DFT results

- bare ruthenium(0001), tricarbonyl(trimethylenemethane)ruthenium adsorbed on a full inhibitor layer of thiophene (bound by thiophene → C4H4S*; 2.5 per nm²), less one molecule per cell,, lateral cell area: 1.57 nm²: rev-vdW-DF2//r²SCAN+rVV10 (remark: not checked against measurements; it binds more strongly between the inhibitors) molecular E_ads, negative for exothermic adsorption -0.67 eV
- α-quartz SiO2 (P3221), Ge on Si's site next to Ge on Si's site, charge 0, atom: Ge with 4 O at 1.73 to 1.74 Å, part of the defect: r²SCAN ground-state partial charge on germanium from Bader analysis 2.57 e
- cubic Pt (Fm-3m), freestanding [110]-oriented nanowire, 1.26 nm in diameter,, 23-atom repeat unit, axial transport at 300 K: PBEsol + non-self-consistent spin-orbit coupling (remark: not checked against measurements) ballistic conductance 20.2 G₀, Sharvin conductance per unit area 1.25 ×10¹⁵ S/m², (G_bal/A)/(G_bal/A)_bulk 0.710, σ/σ_bulk (same constant τ) 0.439
- Si0.5Ge0.5(100)-(2×1), with one H on each dimer atom, reaction aniline → NHPh* + H* (by N-H scission, opening one of the surface's Si-Ge bonds), 1.22 nm² cell, gas at 10 Pa: transition-state theory on HSE06-D3(BJ)//r²SCAN+rVV10 (remark: r2SCAN+rVV10 missed its lab check on sticking probabilities; one random arrangement of the alloy; the product can fall back, so it assumes a further step that takes 1 s) lg(r_net / s⁻¹) per site, competing pathways excluded, T = 150 °C -7.0, lg(r_net / s⁻¹) per site, competing pathways excluded, T = 250 °C -8.1, lg(r_net / s⁻¹) per site, competing pathways excluded, T = 350 °C -8.9, lg(r_net / s⁻¹) per site, competing pathways excluded, T = 450 °C -9.5
- ferroelectric HfO2 (space group Pca2_1) with aluminum on 12.5% of the cation sites filling contiguous a-normal cation layers in succession and compensated by vacancies on 3.12% of the oxygen sites, Hf28Al4O62 periodic cell, no epitaxial constraint, relaxed lattice: HSE (remark: not checked against measurements; the polar phase is strongly distorted; uncertain, as one strain is very soft) Hill bulk modulus, B_H 107 GPa, shear modulus (Voigt–Reuss–Hill average) 67 GPa
- SO2 adsorbed on bare Cu(111), coverage 1.14 per nm², intact: r²SCAN+rVV10 E_def(surface) 0.14 eV, deformation energy of the adsorbate 0.75 eV, interaction energy between the deformed adsorbate and the deformed surface -2.02 eV, E_c^nl contribution to E_ads -0.30 eV, adsorption-induced change in zero-point energy 0.01 eV, highest adsorbate harmonic frequency 928 cm-1
- AbA-CaC-AbA polytype of 3-layer MoS2, planes listed from the bottom, A/B/C for anions, vertical displacement field given as D/ε0, positive values point upward, coordinates frozen, lower vacuum potential subtracted from upper, not counting the external field's own drop: rev-vdW-DF2 (remark: not checked against measurements) step in electrostatic potential at an applied E-field of 2 V nm⁻¹ 3140.5 mV
- non-crystalline HfO2 with 6.7 surface OH groups per square nanometer, reaction [C2H3O2]* + Ru(tmm)(CO)3 → [C2H3O2]Ru(tmm)(CO)2* + CO (Ru(tmm)(CO)3 = tricarbonyl(trimethylenemethane)ruthenium) at a full inhibitor layer of acetic acid (bound by AcOH + OH* → C2H3O2* + H2O; 6.7 per nm²), less one molecule per cell,, lateral cell area: 1.19 nm²: rev-vdW-DF2//r²SCAN+rVV10 (remark: not checked against measurements; one patch of a glass that a learned potential made) ΔE_rxn (separated reactants → adsorbed products) 0.65 eV, reaction energy from the separated reactants to the separated products 0.81 eV